Computed values

| crystal | symmetry | case | theory | remark | isotropic ³¹P hyperfine coupling constant [MHz] | axial hyperfine parameter b of phosphorus-31 (with A∥ = a + 2b) [MHz] |
|---|---|---|---|---|---|---|
| zincblende gallium phosphide | F-43m | complex formed by oxygen on the phosphorus site and cadmium on the gallium site, charge -1, spin 1/2, about C3v symmetry, nucleus: P with 4 Ga at 2.36 to 2.38 Å, 6.08 Å from the atom with the most spin, mean of 6 alike | DD-PBE0 on HSE06 geometries | this charge is never the stable one; probably depends on the cell's size; the isotropic part lacks core polarization | 59.4 | 1.79 |